ErGa2 (P6/mmm) / r2SCAN, Reuss's bound at 300 K / Reuss bulk modulus at 300 K by r2SCAN 78.4 GPa